crystal  case  functional  remark  aluminum-27 nuclear quadrupole coupling eQV_zz/h [MHz]
AlN  B_Al–Ga_Al pair, charge +1, spin 1/2, about C1 symmetry, nucleus: Al with 4 N at 1.86 to 1.88 Å, 1.88 Å from the atom with the most spin, the higher in isotropic coupling's size of 2 such  r2SCAN on HSE06 geometries  the sign means little, as η is near 1  -3.29